DFT results

Calculations on hydrogen interstitial close to the amorphous HfO₂/amorphous InGa₃Zn₂O₈ interface (host a-InGa₃Zn₂O₈, depth from interface 2: 1.2 Å, bonded neighbors: 1 O at q = +1, 2 Zn at q = -1) with TASK (remark: one site in one model; shallow levels aren't counted) yield a stable charge across the gap of amorphous InGa3Zn2O8 of 1 e.
With HSE06 hybrid DFT, we obtain for Sn_Ga near the a-Al₂O₃/a-InGa₃Zn₂O₈ interface (2.2 Å deep in a-InGa₃Zn₂O₈, measured from interface 1) (remark: one site in one model; shallow levels aren't counted) a stable charge across the gap of amorphous InGa3Zn2O8 of 1 e.